Simulation summary

5-layer stack of WSe2 in AbA BcB CbC AcA CbC stacking, sites lettered from the bottom, anions in capitals by rev-vdW-DF2 (remark: not checked against measurements) => average electrostatic potential at the atoms of layer 2 relative to those of layer 1 (layers numbered from the bottom) -41.9 mV, average electrostatic potential at the atoms of layer 3 relative to those of layer 2 (layers numbered from the bottom) 0.1 mV, average electrostatic potential at the atoms of layer 4 relative to those of layer 3 (layers numbered from the bottom) 51.1 mV, average electrostatic potential at the atoms of layer 5 relative to those of layer 4 (layers numbered from the bottom) -60.6 mV
WS$_{2}$ (6 layers, stacked AbA BcB CaC AbA BcB CaC), sites lettered from the bottom, anions in capitals by LDA (remark: not checked against measurements) => average electrostatic potential at the atoms of layer 2 relative to those of layer 1 (layers numbered from the bottom) -67.1 mV, average electrostatic potential at the atoms of layer 3 relative to those of layer 2 (layers numbered from the bottom) -79.0 mV, average electrostatic potential at the atoms of layer 4 relative to those of layer 3 (layers numbered from the bottom) -78.6 mV, average electrostatic potential at the atoms of layer 5 relative to those of layer 4 (layers numbered from the bottom) -78.7 mV, average electrostatic potential at the atoms of layer 6 relative to those of layer 5 (layers numbered from the bottom) -91.4 mV
a 4-layer stack of BN in Ab Bc Cb Ba stacking, sites lettered from the bottom, anions in capitals by LDA (remark: not checked against measurements) => average electrostatic potential at the atoms of layer 2 relative to those of layer 1 (layers numbered from the bottom) 161.3 mV, average electrostatic potential at the atoms of layer 3 relative to those of layer 2 (layers numbered from the bottom) 7.0 mV, average electrostatic potential at the atoms of layer 4 relative to those of layer 3 (layers numbered from the bottom) 129.3 mV